Calculations on a Si atom (bonded to 3 O at 1.61 to 1.63 Å and 1 S at 2.12 Å; bonded to the added S; 3.2 Å into the amorphous SiO2 from the interface) at a Si dangling bond (backed by three O) with added SH (charge 0; 3.3 Å into the amorphous SiO2 from the interface) in a stack of SiO2/Si(001) with PBEsol ΔSCF on HSE06 geometries (remark: atoms' shifts narrowly missed their lab check; one small model of the interface; the frozen core made Si's shifts 12% too large in test molecules; includes this model's interface dipole) yield a Si 2p binding energy shift with respect to the average in the interior of defect-free silicon of 3.47 eV, a Si 2p initial-state shift with respect to the average binding energy in the interior of the silicon without the defect of 1.58 eV and a final-state contribution to the Si 2p core-level shift relative to the mean line inside defect-free Si of 1.89 eV.

With PBEsol ΔSCF on r²SCAN geometries, we obtain for B on Si's site next to interstitial Cu in diamond cubic Si (space group Fd-3m) (charge 0, atom: Si with 1 B at 2.16 Å, 3 Si at 2.37 to 2.45 Å and 1 Cu at 2.48 Å, 2.2 Å from the defect) (remark: such values missed their lab check; one k-point can split like atoms by about 0.3 eV; the frozen core may make Si's shifts 10 to 20% too large) a ΔEB(Si 2p) relative to the perfect crystal of 0.20 eV.